Calculations on Sn substituting for Ga (Sn_Ga) in GaPd5Y (P4/mmm, #123) (1 out of 4) with LDA (VWN) yield a DOS near E_F (about ±0.4 eV) of 0.400 states/eV per atom.